TiN(111), with a full layer of O in the places of the next N, and H on one O in three versus amorphous SiO2 with 4.1 OH per nm², initial uptake of MoCl5 after the inhibitor trimethoxy(propyl)silane (100 Pa; a full layer wherever it stays), precursor at 10 Pa by transition-state theory on r²SCAN+rVV10 (no better than guessing on published processes) (remark: this method missed its lab check on sticking probabilities; first steps on ideal surfaces, not a film's selectivity; one patch of a glass that a learned potential made; the slab has a lower form; this approach missed its lab check on selectivity; uptake on SiO2 may be too low; uptake on oxidised TiN is rough) → log₁₀ of the uptake selectivity ratio, oxidized TiN over SiO2, at 250 °C 1.0, log₁₀ of the uptake selectivity ratio, oxidized TiN over SiO2, at 400 °C 1.8, log₁₀ of the uptake selectivity ratio, oxidized TiN over SiO2, at 550 °C 2.2